Simulation summary

gallium aluminum nitride GaAlN₂ (space group Cm, #8), neutral nitrogen vacancy (V_{N}) (site 3 of 6), 24-atom cell by DFT-PBEsol (remark: doubtful) -> total magnetic moment per cell 0.290 μ_B, maximum site-projected spin moment 0.053 μ_B
zirconium gallium hydride ZrGaH₃ (space group C2/c, #15), fluorine atom occupying a hydrogen lattice site (F_{H}) (next to 2 Ga, 2 H and 1 Zr), 1 in 18 by DFT-PBEsol -> substitutional energy -2.76 eV
Ni-Au-Cu-Sn compound Ni₄AuCuSn₂ (space group R3̄m, #166) by DFT-r2SCAN -> electronic density of states near the Fermi level (within about 0.4 eV) 0.510 states/eV per atom
Na-Sn compound NaSn₂ (space group C2/m, #12), indium atom occupying a tin lattice site (In_{Sn}) (site 2 of 5), 1 in 16 by DFT-PBEsol -> cell parameter a 13.46 Å, lattice parameter b 6.778 Å, unit-cell edge length c 15.53 Å, average distance from the impurity site to the 4 nearest atoms 2.909 Å, change in cell volume per atom -0.591 %
4Hb-TaSe2 (space group P63/mmc), sheet, 5 layers by PBE+D3(BJ) -> work function φ 4.70 eV
Sn₂S₃Se (space group Pm, #6) by PBE+D3(BJ) -> cell parameter a 6.422 Å, lattice parameter b 3.711 Å, unit-cell edge length c 11.79 Å, mass density 4.877 g cm⁻³, mean distance to the closest neighbouring atom 2.608 Å, β (conventional cell) 90.35 degrees
niobium molybdenum sulfide NbMoS₄ (space group Pmn2₁, #31) by DFT-r2SCAN -> average volume per atom 18.7 Å^3/atom
potassium sodium chloride KNa₂Cl₃ (space group Immm, #71), (010) slab, 14.8 Å film by r2SCAN+D3(BJ) -> specific surface energy 0.23 J/m²